Calculated properties

Formula & Space group & System & Theory & Result \\
\hline
MnNbP2 & P-3m1, no. 164 & - & PET-OMat-S (machine-learned potential) & single-crystal elastic constant C44 169.0 GPa; Poisson's ratio from the Hill-averaged bulk and shear moduli 0.235; longitudinal sound speed in the polycrystalline material 6.636 km/s; S-wave velocity of the polycrystalline material 3.906 km/s; Debye temperature from elastic constants 525.8 K \\
InAlO2 & R-3m, no. 166 & - & GGA-PBEsol & DOS near E_F (about ±0.2 eV) 0.110 states/eV per atom \\
TiVO4 & I-4m2, no. 119 & Pmn2₁ symmetry before optimization & GGA-PBE & magnetic moment per atom 0.16 μB per atom \\
Cs2SnBr3I3 & Fmm2, no. 42 & (001) in-plane biaxial strain of +0.75% & PET-MAD-S 1.6+D3(BJ) (machine-learned potential) & atomic volume 39.5 Å³/atom \\